r²SCAN+rVV10 gives Ce-doped o-ZrO2 (Pca2₁) at 12.5% cation substitution with clustered dopants (relaxed lattice, Zr28Ce4O64 simulation cell) a Ce effective coordination number of 6.8, a mean bond length around Ce of 2.271 Å, a Zr effective coordination number of 6.7, a mean bond length around Zr of 2.150 Å, an O effective coordination number of 3.4 and a mean bond length around O of 2.161 Å.
r²SCAN+rVV10 predicts that Ce-substituted Pca2₁ Hf0.5Zr0.5O2, 6.25% of cation sites ((111)-oriented film at -1% biaxial strain, single Hf15Zr15Ce2O64 special quasirandom structure) has a Ce effective coordination number of 6.7, a mean bond length around Ce of 2.258 Å, a Hf effective coordination number of 6.8, a mean bond length around Hf of 2.129 Å, a Zr effective coordination number of 6.8 and a mean bond length around Zr of 2.141 Å.
r²SCAN+rVV10 predicts that antipolar orthorhombic (Pbca) ZrO2 with Ce on 6.25% of the cation sites (clamped to the polar phase's (111) plane at +2% biaxial strain, in its own lowest orientation, one quasi-random Zr30Ce2O64 cell) has a Ce effective coordination number of 6.8, a mean bond length around Ce of 2.286 Å, a Zr effective coordination number of 6.8, a mean bond length around Zr of 2.166 Å, an O effective coordination number of 3.4 and a mean bond length around O of 2.170 Å.
r²SCAN+rVV10 gives cerium-doped o-HfO2 (Pbcn), dopant content 6.25% of cation sites (lattice-matched to the polar phase's (111) plane under +1% biaxial strain, own minimum-energy orientation, cation disorder from a single Hf30Ce2O64 SQS) a Ce effective coordination number of 6.3, a mean bond length around Ce of 2.265 Å, a Hf effective coordination number of 5.9, a mean bond length around Hf of 2.094 Å, an O effective coordination number of 3.0 and a mean bond length around O of 2.102 Å.
r²SCAN+rVV10 gives cerium-doped tetragonal-phase Hf0.5Zr0.5O2 (P42/nmc), doping level 12.5% of cation sites (lattice-matched to the polar phase's (111) plane under -2% biaxial strain, own minimum-energy orientation, cation disorder from a single Hf14Zr14Ce4O64 SQS) (remark: the tetragonal cell is distorted, and is tetragonal only on average) a Ce effective coordination number of 7.4, a mean bond length around Ce of 2.292 Å, a Hf effective coordination number of 6.4, a mean bond length around Hf of 2.127 Å, a Zr effective coordination number of 6.5 and a mean bond length around Zr of 2.147 Å.